Q: What does rev-vdW-DF2 give for a 5-layer stack of InSe in AbbA BccB CaaC AbbA BccB stacking (sites lettered from the bottom, anions in capitals) (remark: not checked against measurements)?
A: The ΔV (electrostatic potential averaged over atomic sites, layer 2 − layer 1, counted from the bottom) is 14.7 mV, the ΔV (electrostatic potential averaged over atomic sites, layer 3 − layer 2, counted from the bottom) is -2.2 mV, the ΔV (electrostatic potential averaged over atomic sites, layer 4 − layer 3, counted from the bottom) is -7.3 mV and the ΔV (electrostatic potential averaged over atomic sites, layer 5 − layer 4, counted from the bottom) is -28.2 mV.

Q: What does scalar-relativistic ωB97M-V give for an isolated system of one neutral helium atom and one neutral iridium atom (lowest potential curve found, separated-atom asymptote set to zero) (remark: not checked against measurements)?
A: The interaction potential at an internuclear distance of 0.1 Å is 9431.1 eV, the interaction potential at an internuclear distance of 0.125 Å is 6433.6 eV, the interaction potential at an internuclear distance of 0.15 Å is 4584.1 eV, the interaction potential at an internuclear distance of 0.2 Å is 2534.9 eV, the interaction potential at an internuclear distance of 0.25 Å is 1543.3 eV and the interaction potential at an internuclear distance of 0.3 Å is 1011.8 eV.

Task: estimate the r2SCAN-D4//ωB97X-D3(BJ) result for the gas-phase dissociative ionization e⁻ + GaMe2(OSiH3) → GaMe(OSiH3) + CH3⁺ + 2 e⁻ (remark: not checked against measurements).
Answer: thermodynamic threshold (T = 0 K) 13.08 eV

Q: What does r2SCAN+rVV10 on rescaled rev-vdW-DF2 geometries give for subsurface interstitial B under the Ru/Si-terminated CsCl-type RuSi(110) surface (1.4 B atoms/nm², most stable site up to 2.15 Å deep) (remark: the same calculation in rev-vdW-DF2 missed its lab check on pure metals; a host atom moved far off its site)?
A: The B absorption energy E_abs referenced to gas-phase BH3 − 3/2 H2 (negative values are exothermic) is 0.25 eV and the relative energy vs. surface B is 0.19 eV.

Task: estimate the r2SCAN + T-matrix and Boltzmann transport result for a substitutional antimony impurity at the carbon site in 3C-carborundum (F-43m, No. 216) (q = +1, no scattering by free electrons or holes) (remark: this method missed its lab check on dopants that give free carriers; the defect's scattering is probably a little low; may not be converged in the phonon mesh; rough, as it's largely extrapolated to long waves).
Answer: phonon thermal conductivity at 300 K and a defect density of 1 × 10²¹ cm⁻³ 58.3 W m-1 K-1

Task: estimate the r2SCAN+rVV10 result for the etch step (*Si)3SiF + F(g) → (*Si)2SiF2 + *Si• (F• breaking the Si-Si back bond) on Si(111) with one F on each top Si atom (1.15 nm² surface cell) (remark: its electronic state is in doubt).
Answer: product-state length of the new Si-F bond 1.60 angstrom

Q: What does LDA give for an antiparallel bilayer of SnSe2 sliding from AbC AcB to AbC BaC stacking (under a vertical pressure of 1 GPa, sites lettered from the bottom, anions in capitals) (remark: not checked against measurements)?
A: The shear domain wall energy γ_DW from the Frenkel-Kontorova model is 1.078 eV/nm, the energy per unit length of a tensile strain soliton (FK model) is 1.761 eV/nm and the tensile domain wall width (Frenkel-Kontorova model) is 3.72 nm.

Q: What does r²SCAN give for Bi at the fcc Au Σ5 (310)[001] symmetric tilt GB (on an Au site at a distance of 1.3 Å from the grain boundary plane, 1 solute atom per 0.54 nm² of boundary) (remark: this method missed its lab check)?
A: The segregation energy ΔE_seg from a bulk Au substitutional site (negative if bound) is -0.61 eV.